| compound | space group | case | method | remark | result |
|---|---|---|---|---|---|
| amorphous In-Ga-Zn-O (In:Ga:Zn = 1:4:1) | - | Ga atom (bonded to 4 O; to 5 O without the defect; 3.92 Å from the defect) at interstitial H (charge -1; as a hydroxyl; nearest metals Zn at 2.4 Å, Ga at 2.4 Å, Ga at 2.4 Å, Ga at 2.5 Å and Ga at 2.7 Å) | HSE06 on r2SCAN geometries | such values missed their lab check; a learned potential made the glass; metals trap two of the electrons, and in HSE06 such forms are almost never as stable as charge +1; includes a lasting rearrangement of the glass; the sign means little, as η is near 1 | nuclear quadrupole coupling constant C_Q of ⁷¹Ga 22.8 MHz |
| the reaction Co(CH2CHCH2)(CO)3* + H* → Co(CO)3* + CH3CHCH2* on Co(0001) | - | - | r2SCAN+rVV10//rev-vdW-DF2 | the same calculation in rev-vdW-DF2 missed its lab check; a ligand is bound by another atom than usual; its magnetic state may differ from rev-vdW-DF2's | activation energy relative to the separately adsorbed reactants 1.15 eV |
| La/V co-substituted ZrO$_2$ (monoclinic, P21/c) with cation fractions of 3.12% and 3.12%, respectively | - | stress-free, one quasi-random Zr30LaVO64 cell | HSE06 | not checked against measurements | calculated band gap (counting any defect levels) 3.50 eV |
| CH$_3$ on Al-terminated Al$_3$Ta(110) with a preadsorbed C$_2$H$_5$ density of 2.9 × 10¹⁴ cm⁻² | - | 1.4 nm² cell | rev-vdW-DF2 | this method missed its lab check on clean surfaces | adsorption energy (negative values indicate binding) -1.96 eV; adsorption energy penalty vs. the clean surface (positive = weaker binding) 0.17 eV |
| fluorinated wurtzite ZnO(10-10), with 11.9 F per nm² | - | ligand transfer F* + Zn(C2H5)2 → C2H5* + ZnF(C2H5), which hands C2H5 to a top Zn atom (originally bonded to 4 F and 1 O), 1.34 nm² cell | r2SCAN+rVV10 | this method missed its lab check on barriers; a more strongly bound state lies off this path; its electronic state is in doubt; other bonds change too; the saddle may be that of another motion; the surface is metastable, as it has a lower form | overall activation barrier including product desorption (maximum energy increase from any state to a subsequent one) 1.06 eV |
| bare W(110) | - | O atom (bonded to H and O) of intact adsorbed H2O2, coverage 0.88 per nm² | RPBE ΔSCF on r2SCAN+rVV10 geometries | not checked against measurements; at best metastable, as a reacted form is lower | O 1s core-level shift relative to O bonded to H and O in gas-phase H$_2$O$_2$ (adsorbate-free surface's work function added) -5.11 eV |
| TaSi2 | P6222 | P trapped at a vacancy of Ta | PBEsol on rescaled r2SCAN geometries | not checked against measurements | common logarithm of the vacancy content per matrix atom that puts half of the P in P–vacancy complexes at 100 °C -44.7; common logarithm of the vacancy content per matrix atom that puts half of the P in P–vacancy complexes at 400 °C -25.4; common logarithm of the vacancy content per matrix atom that puts half of the P in P–vacancy complexes at 800 °C -16.5 |
| SiO$_2$/GaN stack with interfaces on the polar GaN faces | - | Ga atom (bonded to 2 N at 1.91 to 1.94 Å and 1 Ga at 2.47 Å; 2.5 Å from the defect's centre; 1.4 Å into the GaN from the interface at the Ga face (0001) of GaN) at an N vacancy with added F (charge 0; 0.2 Å into the GaN from the interface at the Ga face (0001) of GaN) in a stack | r2SCAN ΔSCF on HSE06 geometries | atoms' shifts narrowly missed their lab check; one small model of the interface | ΔE$_B$(Ga 2p) relative to the same atom in the defect-free system -0.42 eV |
| loss of one H atom from adsorbed HCO to the surface, forming CO* and H*, on Al-terminated Ni$_2$Al$_3$(10-11) | - | - | RPBE//rev-vdW-DF2 | not checked against measurements | reaction energy with each species adsorbed separately 0.95 eV |
| amorphous In-Ga-Zn-O (In:Ga:Zn = 1:1:4) | - | H atom (neighbours Zn at 1.71 Å (which has 3 O), Zn at 1.75 Å (3 O), In at 2.30 Å (2 O); nearest O at 2.82 and 2.95 Å) at an O vacancy holding one H (charge 0; as H on metal; the missing O was bonded to 1 In and 2 Zn; nearest metals Zn at 1.8 Å, Zn at 1.9 Å, In at 2.5 Å, Zn at 2.8 Å and In at 3.0 Å) | LAK on r2SCAN geometries | not checked against measurements; a learned potential made the glass; this form is never the stable one in HSE06 | Fermi contact term of the ¹H hyperfine interaction 94 MHz; principal ¹H hyperfine coupling constant of least magnitude 90.0 MHz; ¹H HFCC (intermediate-magnitude principal component) 91.0 MHz; strongest principal hyperfine coupling to the hydrogen-1 nucleus 100 MHz |
| amorphous gallium zinc oxide with an atomic Ga:Zn ratio of 1:1 | - | Ga atom (bonded to 4 O; 3.02 Å from the defect) at interstitial H (charge +1; as a hydroxyl; nearest metals Ga at 2.4 Å, Zn at 2.4 Å, Ga at 3.0 Å, Zn at 3.1 Å and Zn at 3.5 Å) | r2SCAN | not checked against measurements; a learned potential made the glass; without the cell's charged background, about 0.2 eV higher per unit of positive charge; with the core hole its sign may differ | Ga 1s binding energy shift without final-state effects, relative to the Ga average in the defect-free film 0.10 eV; initial-state ΔBE(Ga 1s) vs. the same atom without the defect 0.06 eV |
| F in a subsurface interstitial site below the mixed Ru–Si terminated (110) face of RuSi in the CsCl structure | - | the most weakly bound atom of an adsorbed layer of 5.5 F atoms/nm² (4 per cell), with the others left on the surface, most stable site 2.15 to 4.3 Å deep | rev-vdW-DF2 | this method missed its lab check on pure metals; a host atom moved far off its site; metastable, as a structure with a displaced host atom lies lower; reference state: metastable, as a structure with another adatom moved lies lower | energy relative to adsorbed F 4.37 eV |
| palladium silicide | No. 189 | tungsten-on-silicon substitution (WSi), the lowest of the inequivalent sites | PBEsol on r2SCAN geometries | not checked against measurements | heat of solution of tungsten (references: bulk W and bulk Si) 3.79 eV |
| layered hexagonal (held flat) GaN with In on 8.33% of the cation sites | - | clamped to the wurtzite phase's (0001) plane at +1% biaxial strain, one quasi-random Ga44In4N48 cell | PBEsol | not checked against measurements | a 3.244 Å; cell parameter c 5.027 Å |
| slab of Ge(111) whose top-layer atoms are each capped with one H | - | etch step (*Ge)SiF3 + HF(g) + H2O(g) → *GeH + H2O(g) + SiF4(g) (HF breaking the last Si-Ge back bond, with H2O as the proton's relay), 1.25 nm² cell | HSE06-D3(BJ)//r2SCAN+rVV10 with a ωB97M-V cluster correction | r2SCAN+rVV10 missed its lab check on barriers; other bonds change too | E$_a$ (from the adsorbed state) 1.27 eV; transition state energy E$_{TS}$ referenced to the free reactants 0.56 eV; reverse barrier height measured from the adsorbed product state 2.05 eV |
| single interstitial Zn atom in a-MoN | - | relaxed from the largest voids, mean over sites | PBEsol on r2SCAN geometries | the same calculation in r2SCAN missed its lab check; a learned potential made the glass; some hops end in hardly any well; other atoms move most in some hops; single hops understate the barrier to diffusion | migration barrier of the lowest-energy single hop, relative to its starting site 0.94 eV; saddle-point solution energy of the lowest-barrier hop vs. bulk Zn 1.59 eV |
| free sheet of graphene | - | one impact of a neutral 50 eV Ar atom, incident at 75° from the normal, on a line that passes 1.77 Å from C at the top and 1.39 Å from C at the top, slab at 0 K, at the moment of the greatest force on the projectile | RPBE on r2SCAN geometries | not checked against measurements; one trajectory, not a mean | system potential energy measured from that of the unperturbed target and the free projectile 3.44 eV |
| F at the grain boundary of a Σ5 (001) twist bicrystal of fcc Ir | - | substituting for Ir, 2.71 solute atoms per nm² | r2SCAN | the solute changed the boundary's structure | minimum F-Ir distance 2.04 Å; Bader charge on the fluorine solute -0.66 e; expansion normal to the boundary relative to the clean boundary -0.06 Å |
| wurtzite AlN | P63mc | O on N's site next to Sc on Al's site, charge 0, spin 1/2, about C1 symmetry, nucleus: Al with 4 N at 1.87 to 1.90 Å, 5.31 Å from the atom with the most spin | HSE06 | the isotropic part lacks core polarization | smallest-magnitude principal component of A(²⁷Al) 26.2 MHz; principal ²⁷Al hyperfine coupling of second-largest magnitude 26.4 MHz; aluminum-27 A-tensor principal value with the largest magnitude 31.2 MHz |
| InAl3As4 | P-43m | Na on In's site, an ordered alloy, with the pure elements as reservoirs | rev-vdW-DF2 with HSE06 band edges | not checked against measurements | defect formation energy with E$_F$ halfway between the VBM and CBM 1.53 eV; ground-state defect charge for E$_F$ − E$_V$ = E$_g$/2 -2 e |
| amorphous indium zinc oxide with an atomic In:Zn ratio of 1:2 | - | In atom (with a share of the trapped electrons; neighbours O at 2.13, 2.25 and 2.27 Å; nearest metal Zn at 3.07 Å; 2.42 Å from the defect) at interstitial H (charge -1; as a hydroxyl; nearest metals In at 2.4 Å, Zn at 2.5 Å, Zn at 2.5 Å, In at 2.6 Å and Zn at 3.4 Å) | r2SCAN ΔSCF | not checked against measurements; a learned potential made the glass; it may ionize in a larger cell; metals trap two of the electrons, and in HSE06 such forms are almost never as stable as charge +1; without the cell's charged background, about 0.2 eV higher per unit of positive charge | In 3d core-level binding energy shift relative to the In average in the defect-free film -0.39 eV |
| CHOH(ads) on Ru(10-15) at a preadsorbed TMM coverage of 2.2 nm⁻² | - | 1.35 nm² cell, tmm: trimethylenemethane | rev-vdW-DF2 | this method missed its lab check on clean surfaces; the layer rearranges into a lower form than its reference; the layer has a lower arrangement that the search missed; the search may have missed a lower arrangement of the layer | formation energy E$_f$ with respect to gaseous CH$_4$, H$_2$O and H$_2$ 0.88 eV; adsorption energy penalty vs. the clean surface (positive = weaker binding) 0.03 eV |
| monoclinic hafnia | - | lutetium-on-hafnium substitution next to a niobium-on-hafnium substitution (LuHf–NbHf), charge -1, spin 1/2, about C1 symmetry, nucleus: Hf with 7 O at 2.06 to 2.25 Å, 3.44 Å from the atom with the most spin | r2SCAN on HSE06 geometries | hardly checked against measurements for such a metal; the isotropic part lacks core polarization | ¹⁷⁷Hf Fermi contact hyperfine interaction 8.22 MHz; dipolar ¹⁷⁷Hf hyperfine coupling constant T (A∥ = a$_{iso}$ + 2T) -0.19 MHz |
| (110) face of bare tantalum | - | ordered monolayer of the phosphonic acid C11H25O4P (R-PO(OH)2 → RPO3H* + ½ H2, R = 11-hydroxyundecyl), 3.72 molecules per nm², 2 per cell | optB88-vdW on rev-vdW-DF2 geometries | not checked against measurements | reaction energy per molecule relative to the uncoated surface and gas-phase molecules (negative = favorable) -4.41 eV |
| a bilayer of GaSe-type Ga2SSe (Se-Ga-Ga-S from the bottom) on ZrS2 in AbC CbbC stacking | - | sites lettered from the bottom, anions in capitals, strained to a common lattice | rev-vdW-DF2 | not checked against measurements | potential step (top vacuum minus bottom vacuum) -46.5 mV |
| clean (110) surface of InP | - | Cl atom (in Cl2HSi; bonded to Si; one of 2 alike) of reacted SiHCl3 (split into Cl2HSi (on P) and Cl (on In)), coverage 0.68 per nm² | r2SCAN ΔSCF on r2SCAN+rVV10 geometries | its lab check passed, but had no case like this; other products may be lower | Cl 2p3/2 BE (vs. E$_{vac}$ of the adsorbate-free surface, one-point calibration to experiment) 205.05 eV |
| amorphous In-Ga-Zn-O (In:Ga:Zn = 3:1:1) | - | In atom (bonded to 5 O; 3.74 Å from the defect) at an O vacancy holding two H (charge +2; as one H on metal and a hydroxyl; the missing O was bonded to 3 In and 1 Zn; nearest metals In at 2.1 Å, In at 2.2 Å, Zn at 2.7 Å, In at 2.7 Å and Zn at 2.9 Å) | r2SCAN | such values missed their lab check, which had only other elements; a learned potential made the glass | quadrupole coupling constant C_Q of ¹¹⁵In -225 MHz; EFG tensor asymmetry 0.64 |
| amorphous In-Ga-Zn oxide (In:Ga:Zn = 2:1:3) | - | In atom (bonded to 6 O; 3.73 Å from the defect) at interstitial H (charge -1; as H on metal; nearest metals Zn at 1.9 Å, In at 1.9 Å, Zn at 2.1 Å, Zn at 2.2 Å and In at 3.4 Å) | LAK on r2SCAN geometries | such values missed their lab check, which had only other elements; a learned potential made the glass; usually not the lowest form at this charge; includes a lasting rearrangement of the glass | quadrupole coupling constant C_Q of ¹¹⁵In 214 MHz |
| dissociation of adsorbed AlClF$_2$ into adsorbed AlF$_2$ and Cl on the Al/Ru-terminated RuAl(110) surface | - | - | harmonic transition-state theory on r2SCAN+rVV10//rev-vdW-DF2 | the same calculation in rev-vdW-DF2 missed its lab check on barriers; the slab's lower magnetic state isn't used | log10 k$_f$(200 °C) in s⁻¹ 11.5; log10 k$_f$(300 °C) in s⁻¹ 11.7; log10 k$_f$(400 °C) in s⁻¹ 11.8; log10 of the reverse rate constant in s⁻¹ at 300 °C, per site at unit coverages 11.7; log10 of the reaction probability per gas-surface collision at 300 °C 0.0 |
| amorphous W$_{64}$B$_{20}$N$_{16}$ with one W atom replaced by P | - | mean over sites | RPBE on r2SCAN geometries | not checked against measurements; a learned potential made the glass | substitution energy relative to bulk P and bulk W 0.66 eV |
| α-cristobalite SiO2(101) with 4.9 single silanols per nm² | - | reaction O-V(NMe2)3* + H2O → O-V(NMe2)2(OH)* + HNMe2 (co-reactant's ligand exchange; following O-H* + V(NMe2)4 → O-V(NMe2)3* + HNMe2; the grafted V is bonded to one O of the surface), 1.63 nm² cell | transition-state theory on RPBE//r2SCAN+rVV10 | r2SCAN+rVV10 missed its lab check on barriers; the reference surface isn't in its lowest form; the reference surface relaxed to a lower form | log₁₀ of the rate of crossing the barrier from the gas, per free site, in s⁻¹, at p = 1 Torr and T = 100 °C -4.8; log₁₀ of the rate of crossing the barrier from the gas, per free site, in s⁻¹, at p = 1 Torr and T = 200 °C -3.6; log₁₀ of the rate of crossing the barrier from the gas, per free site, in s⁻¹, at p = 1 Torr and T = 300 °C -2.8; log₁₀ of the rate of crossing the barrier from the gas, per free site, in s⁻¹, at p = 1 Torr and T = 400 °C -2.2 |
| initially bare cubic TaN(100) with 7.8 N per nm² removed and 2 O put in place of each | - | removal of one surface atom as TaO(g), 0.77 nm² cell | RPBE//r2SCAN+rVV10 | not checked against measurements; a rebuilt layer, which a real surface needn't reach; an upper bound; r2SCAN+rVV10's magnetism here may be an artefact; the slab may be too thin; the starting surface has a lower form | ΔE$_{removal}$ at the most favorable site found, with any ligands drawn from the surface 5.89 eV |